Computed values

| Compound | Symmetry | Case | Functional | Total magnetization for charge state q = +1 [Bohr magnetons] | Total magnetization for charge state q = -1 [Bohr magnetons] |
|---|---|---|---|---|---|
| monoclinic hafnium dioxide | P2$_{1}$/c | silicon at the hafnium position adjacent to an interstitial hydrogen atom | HSE06 hybrid DFT | 0 | 0 |